Simulation summary

crystal	case	method	remark	result
bare TiN(100) substrate compared with an amorphous Si3N4 substrate exposing 4.3 NH2 and 4.3 NH sites per nm²	initial uptake of RuO4 after the inhibitor 1,2,4-triazole (100 Pa; a layer with a one-molecule gap in each cell wherever it stays), at 10 Pa precursor	transition-state theory on r2SCAN+rVV10 (no better than guessing on published processes)	this method missed its lab check on sticking probabilities; first steps on ideal surfaces, not a film's selectivity; one patch of a glass that a learned potential made; the limits are for a further step that takes 1 s or no time; the slab has a lower form; this approach missed its lab check on selectivity; uptake on TiN(100) may be too high	lower limit of log10 of the uptake rate on TiN(100) over that on Si3N4 at 150 °C 7.5; lower limit of log10 of the uptake rate on TiN(100) over that on Si3N4 at 250 °C 6.9; lower limit of log10 of the uptake rate on TiN(100) over that on Si3N4 at 350 °C 6.4; log10(r_TiN(100)/r_Si3N4) upper bound (150 °C) 10.4; log10(r_TiN(100)/r_Si3N4) upper bound (250 °C) 9.2; log10(r_TiN(100)/r_Si3N4) upper bound (350 °C) 8.4
Al0.75Sc0.25N in the wurtzite structure with 4.17% C and 4.17% O anion substitution	no applied stress, one SQS realization with cell contents Al36Sc12C2N44O2, uniformly poled (one domain)	LDA	the same calculation in r2SCAN+rVV10 missed its lab check	piezoelectric coefficient d33 23.0 pm/V; piezoelectric coefficient d31 -8.1 pm/V; piezoelectric coefficient d15 -2.6 pm/V; d33,f (clamped film, along c) 13.03 pm/V
surface dissociation step Al(CH3)F2* + * → Al(CH3)F* + F* on Al/Co-terminated CoAl(110)	-	rev-vdW-DF2	-	stretched Al-F bond length in the TS geometry (bond breaking) 2.68 Å; rigid-slab imaginary frequency at the first-order saddle point, given as a positive number 122 cm^-1; net atomic Bader charges summed over the adsorbate in the transition state -0.45 e; zero-point vibrational energy correction to the forward reaction barrier -0.02 eV
a-InGaZnO4 (low density, 5.53 g/cc)	Zn atom (neighbours O at 1.84, 1.90 and 2.02 Å; nearest metal Zn at 2.88 Å; 2.37 Å from the defect) at an O vacancy (charge +2; the missing O was bonded to 1 In, 1 Ga and 1 Zn; nearest metals Zn at 2.4 Å, In at 2.5 Å, Ga at 2.7 Å, Zn at 3.0 Å and In at 3.2 Å)	r2SCAN	such values missed their lab check; a learned potential made the glass; the sign means little, as η is near 1	⁶⁷Zn C_Q 43.4 MHz; asymmetry parameter η of the electric field gradient tensor 0.91